We ran RPBE on diffusion of the O interstitial or interstitialcy along the (10-11) twin boundary in WC-type TaN (remark: not checked against measurements) and found that its migration barrier (along [1-210]) is 3.17 eV, its migration barrier (along [10-1-2]) is 3.17 eV, its migration barrier in the easiest direction minus the bulk's is -0.60 eV and its migration barrier in the easiest direction minus the bulk's, plus the segregation energy is -3.51 eV.

We ran HSE on interstitial zinc diffusion in wurtzite BeO (P6_3mc) (path: the lowest for long-range travel within one plane, charge 0) (remark: not checked against measurements) and found that its migration barrier is 1.52 eV.

When in-plane diffusion of the O interstitial within the (011) twin boundary in MnP-type NiSi is calculated with GGA-PBEsol (remark: not checked against measurements; some host atoms leave their sites in the lowest form), the migration barrier (along [100]) is 1.09 eV, the migration barrier (along [01-1]) is 1.09 eV, the migration barrier in the easiest direction minus the bulk's is 0.54 eV and the migration barrier in the easiest direction minus the bulk's, plus the segregation energy is 0.09 eV.

When diffusion of the pair of substitutional Mn and a vacancy on Al sites in bulk L12 Al3Sc is calculated with GGA-PBEsol (remark: not checked against measurements), the migration barrier is 1.19 eV.

When Pt migration by the interstitial mechanism in WC (P-6m2) is calculated with RPBE on r2SCAN geometries (remark: not checked against measurements), the migration barrier (within the (001) plane) is 1.70 eV, the upper bound on the migration barrier (in all three dimensions) is 3.74 eV, the solution energy at the highest saddle (against bulk Pt) is 13.18 eV, the energy of the true interstitial above the lowest form, where it takes a host atom's site is 0.26 eV and the migration barrier as a true interstitial, never resting on a host atom's site is 3.85 eV.

When interstitial palladium diffusion in zinc-blende BN (path: the lowest for long-range travel, charge 0) is calculated with GGA-PBEsol (remark: not checked against measurements), the migration barrier is 2.11 eV, the migration volume (positive if pressure raises the barrier) is -0.3 Å³, the slope of the migration barrier with tensile biaxial strain in the (001) plane (minimum over orientations) is -42 meV/%, the slope of the migration barrier with tensile biaxial strain in the (001) plane (maximum over orientations) is 46 meV/%, the slope of the migration barrier with tensile strain under uniaxial stress along [110] (minimum over orientations) is -67 meV/% and the slope of the migration barrier with tensile strain under uniaxial stress along [110] (maximum over orientations) is 91 meV/%.

When vacancy-assisted iron migration in cubic ZrC (Fm-3m) (occupying the Zr lattice site, associated with a missing Zr atom) is calculated with RPBE on r2SCAN geometries (remark: not checked against measurements; a lower path may be missing; activation energies built on it missed their lab check), the migration barrier (in all three dimensions) is 4.09 eV and the top of the highest hop in which the guest moves (above the lowest guest-vacancy pair) is 4.09 eV.

When Zr migration by the vacancy mechanism in HfN (Fm-3m) (on Hf's site, paired with a vacancy of Hf) is calculated with RPBE on r2SCAN geometries (remark: not checked against measurements; activation energies built on it missed their lab check), the migration barrier (in all three dimensions) is 4.43 eV and the top of the highest hop in which the guest moves (above the lowest guest-vacancy pair) is 4.43 eV.